HfZr2Ir3Sb3 (010) (Imm2, No. 44) by r²SCAN+rVV10 => semi-local DFT ionization potential (IP) 4.39 eV, χ (semilocal DFT) 2.68 eV
yttrium fluoroselenide (001) (Pmmn, No. 59) by r²SCAN+rVV10 => semi-local DFT ionization potential (IP) 5.11 eV, χ (semilocal DFT) 2.74 eV
PbZr3Si4O16 (101) (C222, No. 21) by r²SCAN+rVV10 => semi-local DFT ionization potential (IP) 8.16 eV, χ (semilocal DFT) 5.35 eV
KAg2TaS4 (001) (I-42m, No. 121) by r²SCAN+rVV10 => semi-local DFT ionization potential (IP) 6.20 eV, χ (semilocal DFT) 3.96 eV
ilmenite-type potassium metaantimonate (0001) by r²SCAN+rVV10 => semi-local DFT ionization potential (IP) 4.15 eV, χ (semilocal DFT) 0.35 eV
BeGa2Br4 (10-1) (P21, No. 4), against: Si by r²SCAN+rVV10 => semi-local DFT ionization potential (IP) 6.00 eV, χ (semilocal DFT) 2.83 eV
Li2SnS3 (C2/c), (001) surface by r²SCAN+rVV10 => semi-local DFT ionization potential (IP) 4.66 eV, χ (semilocal DFT) 2.88 eV
NbMoO5Cl (001) (P21/m, No. 11) by r²SCAN+rVV10 => semi-local DFT ionization potential (IP) 8.60 eV, χ (semilocal DFT) 6.55 eV
indium antimonate (100) (Cmmm, No. 65) by r²SCAN+rVV10 => semi-local DFT ionization potential (IP) 7.82 eV, χ (semilocal DFT) 6.37 eV
boron nitride (0001) (P63/mmc, No. 194) by r²SCAN+rVV10 => semi-local DFT ionization potential (IP) 5.69 eV, χ (semilocal DFT) 1.63 eV; vs experiment: BN (cubic, F-43m): electron affinity = -0.3 eV
ScInF6 (01-12) (R-3, No. 148), against: InP by r²SCAN => semi-local DFT ionization potential (IP) 11.05 eV, χ (semilocal DFT) 4.14 eV
defect chalcopyrite mercury gallium selenide (100) (I-4, No. 82) by r²SCAN+rVV10 => semi-local DFT ionization potential (IP) 6.38 eV, χ (semilocal DFT) 4.90 eV